Calculations on C on O's site in rutile SnO2 [P42/mnm] (net spin 0 μB at charge +4 and 1 μB at charge +3, in a metastable form at charge +4 and +3) with HISS (remark: it has rearranged away from the named sites; one charge is never the lowest (negative U); the same atoms are lower as another defect; an unsure charge correction; from an extrapolated curve; such barriers missed their lab check, and real ones can be far lower) yield a classical capture barrier from the configuration-coordinate curves (electron capture at charge +4) of 0.00 eV, a Marcus capture barrier (electron capture at charge +4) of 0.00 eV and a Marcus capture barrier (hole capture at charge +3) of 0.20 eV.
Calculations on the (0001) surface of NbSi2 [P6222] (C40 structure, 19.7 Å slab, relaxed in the 1×1 cell, cut between atomic planes 2.19 Å apart, with Nb and Si outermost on both sides, for the Nb atom 2.25 Å below the outermost atom) with r2SCAN meta-GGA (remark: r2SCAN probably overstates the clean faces' magnetism) yield an outward displacement from the bulk site of -0.03 Å, a lateral displacement from the bulk site of 0.00 Å, a Bader charge of 0.88 e and a shortest Nb-Si distance of 2.592 Å.
With r2SCAN with HSE06 band edges, we obtain for Y_{Al} in cubic ordered Ga0.75Al0.25P [#215] (atomically ordered alloy, each species in equilibrium with its pure elemental phase) (remark: not checked against measurements) a formation energy with Fermi level in mid gap of 0.31 eV and a most stable charge with Fermi level in mid gap of 0.00 e.
Calculations on the etch step (*Ge)(*Si)(*SiH)GeH + H2O(g) → (*Ge)(*Si)GeH(OH) + *SiH2 (H2O breaking the Ge-Si dimer bond) on Si0.5Ge0.5(100)-(2×1):H (one H per dimer atom) (reacting Ge (pre-reaction bonds Ge–H 1.54, Ge–Si 2.40/2.46, Ge–Ge 2.44 Å), 2.46 Å bond broken, 1.22 nm² slab cell) with r2SCAN+rVV10 (remark: one random arrangement of the alloy) yield a change in the cell's outward dipole (at the transition state, from the surface before the step) of 0.13 e Å, a Hirshfeld charge of the reacting Ge atom (at the transition state) of 0.16 e, a Hirshfeld charge of the reacting Si atom (at the transition state) of -0.03 e, a Hirshfeld charge of the reacting O atom (at the transition state) of -0.19 e, a Hirshfeld charge of the reacting H atom (at the transition state) of 0.10 e and a change in the cell's outward dipole (with the products adsorbed, from the surface before the step) of 0.05 e Å.
With HSE06 on r2SCAN geometries, we obtain for a Ga atom (bonded to 4 O; 3.64 Å from the defect) at an O vacancy holding one H (charge -1; as H on metal; the missing O was bonded to 1 In and 2 Ga; nearest metals Ga at 1.3 Å, Ga at 2.0 Å, In at 2.2 Å, Ga at 3.5 Å and Ga at 3.6 Å) in amorphous In-Ga oxide (In:Ga = 1:5) (remark: such values missed their lab check; a learned potential made the glass; metals trap two of the electrons, and in HSE06 such forms are almost never as stable as charge +1) a quadrupole coupling C_Q of ⁷¹Ga of -9.2 MHz.
Calculations on the reaction AsH3(g) + Cl* → AsH2* + HCl(g) (exchange with a surface group; the molecule's H atom bonds to the surface group's Cl atom, and the rest of the molecule stays on the surface) at a surface Ga atom on otherwise clean GaAs(111)A-(2×2) (neighbouring As atom carrying H, lateral cell area 1.66 nm²) with rev-vdW-DF2//r2SCAN+rVV10 (remark: not checked against measurements) yield an activation barrier (from the adsorbed state) of 1.16 eV, a transition-state energy (relative to the separated reactants) of 0.72 eV, a reverse barrier (from the adsorbed products) of 0.18 eV and an overall barrier (largest rise from any state to a later one, desorption included) of 1.35 eV.
With r2SCAN meta-GGA, we obtain for La on Hf's site next to a vacancy of O in monoclinic HfO2 [P21/c] (in its lowest form at each charge) (remark: not checked against measurements) a relaxation volume (charge +1, Fermi level at the valence band top) of 7.4 Å³, a relaxation volume (charge +1, Fermi level at the conduction band bottom) of 8.3 Å³, a slope of the formation energy with tensile biaxial strain in the (001) plane (charge +1, Fermi level at the valence band top) of -132 meV/% and a slope of the formation energy with tensile strain under uniaxial stress along [100] (charge +1, Fermi level at the valence band top) of 2 meV/%.
Calculations on the band of the O-H stretch of OH bonded to Si (one mode per cell) at the reacting site before the step Hf-O-H* + ZrCl4 → Hf-O-ZrCl3* + HCl (earlier: HfCl4 binds at O-H and loses Cl as HCl, then H2O replaces the grafted group's Cl with OH, releasing HCl (three times)) on low-cristobalite SiO2(101) (single-silanol coverage: 4.9 nm⁻²) (supercell cross-section 1.6 nm²) with DFT (PBEsol) (remark: not checked against measurements) yield an infrared intensity (per cell, field normal to the surface) of 6.7 km/mol.
With r2SCAN + T-matrix, we obtain for Ti on Si's site in 4H-SiC [P63mc] (4H polytype, quasi-cubic (k) Si site, neutral) (remark: not checked against measurements) a lowest resonant phonon-scattering frequency (sharp or broad, from the scattering phase shifts) of 6.3 THz.
With HISS, we obtain for P_{O} in wurtzite zinc(II) oxide (spin magnetic moments of 1 and 0 μB in charge states +6 and +5, respectively) (remark: it has rearranged away from the named sites; the same atoms are lower as another defect; an unsure charge correction; this method missed its lab check) a transition level above valence band (+6/+5) of 0.66 eV and a transition level below conduction band (+6/+5) of 2.80 eV.
With RPBE ΔSCF on r2SCAN+rVV10 geometries, we obtain for a C atom (in C7H9; bonded to H and 2 C, and to Ir of the surface; one of 2 alike) of the adsorbed product of the step Ru(EtCp)2 → Ru(EtCp)* + EtCp* on Ir(111) with a quarter monolayer of O adsorbed at fcc hollows in a (2×2) pattern (adsorbate coverage of 0.98 per nm²) (remark: its lab check passed, but had no case like this; the product may have lower forms) a core-level C 1s binding energy (from the Fermi level, calibrated to one measured line) of 283.71 eV.
Calculations on the V_{Ge}–P_{Ge} center in α-quartz germanium oxide (charge -1, C1 symmetry, local vibrational mode: the 2nd highest of 6 found about its light atoms, mainly a stretch of O-P) with r2SCAN meta-GGA (remark: further local modes may be missing; may lie within the host's longitudinal optical band) yield a share of the mode's kinetic energy (on an O 1.56 Å from the defect's P) of 0.52, a share of the mode's kinetic energy (on the defect's P) of 0.14, a share of the mode's kinetic energy (on a nearby O) of 0.10 and a share of the mode's kinetic energy (on an O 1.46 Å from the defect's P) of 0.04.